Q: What does PBEsol give for Co₄HfRh in F-43m, No. 216 (on the lattice of NbRhCo4)?
A: The D(E) averaged from about 0.2 eV below to about 0.2 eV above EF is 1.292 states/eV per atom, the spin polarization P close to the Fermi level is -63.89 % and the largest on-site spin moment is 1.472 Bohr magnetons.

Q: What does r2SCAN give for Pd₃Zn in P-6m2, No. 187 (on the lattice of Cu3Zn)?
A: The 300 K lattice-scattering resistivity in the basal plane is 2.663 μΩ·cm, the 300 K lattice-scattering resistivity along c is 3.624 μΩ·cm, the electron-phonon mass enhancement parameter λ is 0.131 and the average distance an electron travels between collisions at room temperature is 29.27 nm.